First-principles data

Q: What does PET-OMAD-S (machine-learned potential) give for Ga on the Cd site (site 4 of 4) in ZnCdO₂ [#8] (1 of 8 replaced)?
A: The substitutional energy is -1.97 eV.

Task: estimate the r²SCAN+SOC result for As on the Se site (site 2 of 3) in Tl₂GeSe₃ [#2] (1 of 18 replaced) (remark: doubtful: it includes the strain energy of another functional's geometry).
Answer: substitutional energy 1.87 eV